According to PBE+D3(BJ), a free-standing 2D crystal of GaS (two layers, parallel, S over Ga) has an electron affinity of 3.84 eV.

At the DFT (PBEsol) level, cubic perovskite SrZrO$_3$ (remark: doubtful) shows a m$_h$* (harmonic average over directions) of 1.238 m0.

According to r2SCAN meta-GGA, ordered Hf$_{0.5}$Ti$_{0.5}$O$_2$ (I$\bar{4}$m2) (1 + 1 superlattice) has a computed E$_g$ of 2.73 eV. In the lab, Hf0.5Ti0.5O2 (orthorhombic, Pbcn) shows an optical gap of 3.42 eV (film, annealed, indirect allowed transition, XPS Hf:Ti 0.38:0.62, optical absorption).

According to MACE-MPA-0 (machine-learned potential), K$_2$SeBr$_3$Cl$_3$ (R$\bar{3}$m) (2 + 2 superlattice) has an atomic volume of 32.5 Å³ per atom.